compound  symmetry  theory  result
low-temperature argyrodite Li6AsS5I  -  HSE  calculated least direct gap 2.46 eV; calculated band gap with spin-orbit coupling 2.34 eV; calculated least direct gap with spin-orbit coupling 2.34 eV
C4H6Cl2CuN2O2  Pc  r2SCAN+rVV10  electron density of states mass 12 m_e; effective density of conduction states at 300 K 1e+21 per cm³; distance to the next conduction band of its spin 0.00 eV; distance to the conduction bottom of the other spin 1.09 eV; hole mass 18 m_e; hole density of states mass 9.3 m_e
NaSi2O4(OH)·H2O  Fdd2  r²SCAN  electrons per atom (filled shells, H 1s) 0.4; band centre from the valence band top (filled shells, H 1s) -5.97 eV; electrons per atom (filled shells, Si 3p) 0.9; band centre from the valence band top (filled shells, Si 3p) -4.48 eV; electrons per atom (filled shells, O 2p) 5.2; band centre from the valence band top (filled shells, O 2p) -2.63 eV
Zn3Te2Se  Cc  GW (G0W0@r2SCAN)  calculated band gap 2.5 eV
Li4RhIrGa2  P-4m2  r²SCAN  reflectance (450 nm) 59 %; reflectance (550 nm) 65 %; reflectance (633 nm) 66 %; reflectance (650 nm) 66 %
Ca3PdAg2  Cmmm  r²SCAN  states at the Fermi level 0.56 per eV per atom
Ca2CrN3  C2/c  HSE  sizes of the largest moments within atomic spheres (Cr) 0.73 μB
LiGaSnF6  P312  r2SCAN shifted to the HSE06 gap  refractive index at 589 nm (across c) 1.65; refractive index at 589 nm (along c) 1.66